First-principles data

1. Ga₂O₃ (amorphous), reaction Ga-O + HF → Ga-F + H-O of one molecule with one Ga-O bond, one 1.79 Å bond screened for a low transition-state energy, first shell of attacked Ga: 4 O, of leaving O: 2 Ga at 103° from the bond, before the molecule is introduced: r²SCAN+rVV10 (remark: a learned potential made the glass) Bader charge on Ga at the site of attack 1.90 e, partial charge (Bader) on the leaving O -1.23 e